r²SCAN gives Sn substituting for Si at the (131) twin boundary in C54 TiSi2 (substituting on the most compressed Si site, one solute atom per 0.73 nm², with a the shortest axis and c the longest) (remark: not checked against measurements) a segregation energy from a substitutional site in bulk TiSi2 (negative if bound) of 0.25 eV.